Simulation summary

RbC9 in P63/mmc by r2SCAN meta-GGA => K0 101 GPa
monoclinic MnHPO3·H2O in #9 by r2SCAN+U+rVV10 => formation enthalpy -1.65 eV atom⁻¹
monoclinic ZnAu5 in #12 by r2SCAN meta-GGA => magnetization M 0.00 μB per atom
hexagonal Mo2Zr5Ge2C6 (0001) in #194 by r2SCAN meta-GGA => surface energy γ 1.42 J m⁻²
monoclinic Cu2SiSe3 (13-3) in #9 by r2SCAN meta-GGA (remark: may be polar) => surface energy γ 0.36 J m⁻²
hexagonal MoZrN2 in #194 by r2SCAN meta-GGA => formation enthalpy -0.94 eV atom⁻¹
rhombohedral LaBaS2 (10-17) in #166 by r2SCAN meta-GGA => vacuum work function 2.41 eV
tetragonal Mn4NaGe2 in #129 by r2SCAN meta-GGA => weighted surface energy of the Wulff shape 0.54 J m⁻², dominant facet family's share of the equilibrium crystal shape (ECS) area 67 %, elongation of the Wulff polyhedron 1
triclinic Bi2La4O9 (110) in #1 by r2SCAN meta-GGA => surface energy γ 0.59 J m⁻²
rhombohedral TaTbC2 in #166 by r2SCAN meta-GGA => density ρ 11.40 g cm⁻³, energy above the convex hull of competing phases -35 meV/atom, DOS at EF 0.15 per eV per atom
orthorhombic SrBaSi2N4 in #61 by r2SCAN+rVV10 => average volume per atom 13.6 Å^3/atom
orthorhombic silicon(IV) sulfide by r2SCAN+rVV10 => magnetization M 0.00 μB per atom